Crystal	System	Functional	Remark	O 1s binding energy shift without final-state effects, relative to the O average in the defect-free film [eV]	O 1s BE shift (initial state only, same atom, defective minus pristine) [eV]
InGaZnO₄ (amorphous, low density, 5.53 g/cm³)	O atom (bonded to 2 Ga and 1 Zn; 2.62 Å from the defect) at interstitial H (charge -1; as a hydroxyl; nearest metals Zn at 2.4 Å, Ga at 2.4 Å, Ga at 2.5 Å, Ga at 2.6 Å and In at 2.7 Å)	r2SCAN	not checked against measurements; a learned potential made the glass; metals trap two of the electrons, and in HSE06 such forms are almost never as stable as charge +1; includes a lasting rearrangement of the glass; without the cell's charged background, about 0.2 eV higher per unit of positive charge; with the core hole its sign may differ	-0.30	-0.19